Computed values

Co4Cu [Cm], -3% uniaxial strain along [100], other dimensions held
functional: MEAM (force field)
strain energy: 10.77 meV atom⁻¹
uniaxial stress (tension positive): -10.59 GPa

ordered In0.25Ga0.75Se0.625S0.375 [P3m1], -0.75% biaxial strain in the (0001) plane
functional: PET-OMat-S+D3(BJ) (machine-learned potential)
strain energy: 0.945 meV atom⁻¹
average in-plane normal stress (+ tensile, − compressive): -0.844 GPa

La3Si2 [P4/mbm], -1% biaxial strain in the (110) plane
functional: SevenNet-0 (machine-learned potential)
strain energy: 1.115 meV atom⁻¹
average in-plane normal stress (+ tensile, − compressive): -0.652 GPa

Ge4ScBi3Te10 [Pm], +1.5% biaxial strain in the (001) plane
functional: PET-OMAD-S (machine-learned potential)
strain energy: 3.880 meV atom⁻¹
average in-plane normal stress (+ tensile, − compressive): 1.312 GPa

Be [P6_3/mmc], +1.6% biaxial strain in the (0001) plane, other dimensions held
functional: PET-OMAD-S (machine-learned potential)
strain energy: 3.560 meV atom⁻¹
average in-plane normal stress (+ tensile, − compressive): 4.458 GPa

ordered W0.5Mo0.5 [Cmme], +1% biaxial strain in the (100) plane
functional: CHGNet 0.3.0 (machine-learned potential)
strain energy: 2.734 meV atom⁻¹
average in-plane normal stress (+ tensile, − compressive): 2.625 GPa

Ir2Co3Ni [C2/m], +2.4% uniaxial strain along [001]
functional: SevenNet-0 (machine-learned potential)
strain energy: 3.707 meV atom⁻¹
uniaxial stress (tension positive): 3.994 GPa

zinc-blende GaBi [F-43m], +1.6% uniaxial strain along [001], other dimensions held
functional: PBEsol
strain energy: 1.473 meV atom⁻¹
uniaxial stress (tension positive): 0.931 GPa

Ga8PAs7 [Cm], +3.6% shear strain between [001] and [010]
functional: PBE
strain energy: 4.241 meV atom⁻¹
tangential stress: 1.614 GPa

NbMoPt4Si6 [Pm], -1% uniaxial strain along [010]
functional: MACE-MPA-0 (machine-learned potential)
strain energy: 0.779 meV atom⁻¹
uniaxial stress (tension positive): -1.665 GPa

cubic SrTiO3 [Pm-3m], +2.25% uniaxial strain along [111], other dimensions held
functional: PBE
strain energy: 5.639 meV atom⁻¹
uniaxial stress (tension positive): 6.749 GPa

ordered Cd0.5Hg0.5S [P3m1], +0.75% biaxial strain in the (0001) plane
functional: PET-OMAD-S (machine-learned potential)
strain energy: 0.813 meV atom⁻¹
average in-plane normal stress (+ tensile, − compressive): 0.692 GPa